amorphous In-Ga oxide (In:Ga = 1:2), O atom (bonded to 2 In and 1 Ga; 3.94 Å from the defect) at interstitial H (charge -1; as H on metal; nearest metals In at 1.9 Å, In at 2.0 Å, Ga at 3.2 Å, Ga at 3.2 Å and In at 3.5 Å)
functional: HSE06 on r2SCAN geometries
remark: such values missed their lab check; a learned potential made the glass; usually not the lowest form at this charge; includes a lasting rearrangement of the glass
quadrupole coupling C_Q of ¹⁷O: 5.89 MHz

a-InGaO (In:Ga = 2:1), O atom (bonded to 2 In and 2 Ga; 2.51 Å from the defect) at interstitial H (charge +1; as a hydroxyl; nearest metals Ga at 2.4 Å, Ga at 2.4 Å, Ga at 2.4 Å, In at 2.8 Å and In at 2.9 Å)
functional: LAK on r2SCAN geometries
remark: such values missed their lab check; a learned potential made the glass
quadrupole coupling C_Q of ¹⁷O: -1.88 MHz

amorphous oxide with a metal composition of In:Ga:Zn = 2:3:1, O atom (neighbours Ga at 1.94 Å (which has 4 O), Ga at 2.00 Å (4 O), In at 2.16 Å (6 O), In at 2.52 Å (6 O); 1.98 Å from the defect) at an O vacancy (charge 0; the missing O was bonded to 1 In and 2 Ga; nearest metals In at 1.6 Å, Ga at 1.8 Å, Ga at 2.1 Å, In at 2.9 Å and In at 3.6 Å)
functional: HSE06 on r2SCAN geometries
remark: such values missed their lab check; a learned potential made the glass
quadrupole coupling C_Q of ¹⁷O: -3.48 MHz
field-gradient asymmetry η: 0.81

a-GaZnO (Ga:Zn = 5:1), O atom (neighbours Ga at 1.83 Å (which has 4 O), Ga at 1.88 Å (4 O), Ga at 1.99 Å (6 O); 2.36 Å from the defect) at interstitial H (charge -1; as H on metal; nearest metals Zn at 1.6 Å, Ga at 1.7 Å, Ga at 3.0 Å, Ga at 3.1 Å and Ga at 3.6 Å)
functional: r²SCAN
remark: such values missed their lab check; a learned potential made the glass; usually not the lowest form at this charge
quadrupole coupling C_Q of ¹⁷O: 6.38 MHz
field-gradient asymmetry η: 0.49